We ran DFT-r2SCAN on hexagonal V$_{2}$N and found that its volume is 10.3 Å³ per atom.